Simulation summary

Formula & Symmetry & System & Theory & Remark & Result \\
\hline
ordered Ba$_{0.75}$Sr$_{0.25}$ & P$\bar{6}$m2, hexagonal & - & HSE06 & doubtful & mean Fermi speed 2.086 10⁵ m/s \\
IrAu3 & Pm-3m & - & vdW-DF-cx & - & mean Fermi speed 3.747 10⁵ m/s \\
MgScZr & P3m1 & - & HSE12 & doubtful & mean Fermi speed 2.526 10⁵ m/s \\
RbSi & P3m1, trigonal & - & r²SCAN+D3(BJ) & doubtful & mean Fermi speed 3.245 10⁵ m/s \\
Al$_2$PdAg & Fm$\bar{3}$m, cubic & - & LDA & doubtful & mean Fermi speed 12.88 10⁵ m/s \\
Tl2Se & P-3m1 & on the lattice of In2Se & vdW-DF-cx & doubtful & mean Fermi speed 8.065 10⁵ m/s \\
1T-PdSe2 & P-3m1 & - & LDA & doubtful & mean Fermi speed 5.877 10⁵ m/s \\
ordered ScTe$_{0.5}$S$_{0.5}$ & R3m, rhombohedral & - & HSE06 & - & mean Fermi speed 3.387 10⁵ m/s; VRH shear modulus G 57.07 GPa; VRH-averaged elastic modulus E 140.9 GPa; single-crystal elastic constant C11 152.3 GPa; single-crystal elastic constant C12 44.73 GPa; single-crystal elastic constant C13 58.17 GPa \\
L12 Au$_3$Ni & - & - & OFR2 & doubtful & mean Fermi speed 4.433 10⁵ m/s \\
Sc2ZrIn & Pmmm & - & MS-B86bl & - & mean Fermi speed 2.352 10⁵ m/s \\
CuSr & R$\bar{3}$m, rhombohedral & - & vdW-DF2 & doubtful & mean Fermi speed 5.021 10⁵ m/s \\
LaCaNiCu & Amm2 & - & HSE06 & doubtful & mean Fermi speed 4.401 10⁵ m/s \\
Zr3In & Pmmm & - & PBEsol & doubtful & mean Fermi speed 2.687 10⁵ m/s \\
MgSc2In & Pmmm & - & HSE12s & doubtful & mean Fermi speed 4.069 10⁵ m/s \\
AuVTi$_2$ & P4/mmm, tetragonal & - & HSE06 & - & mean Fermi speed 4.094 10⁵ m/s \\
AgB & R-3m & - & PBEsol & doubtful & mean Fermi speed 7.603 10⁵ m/s \\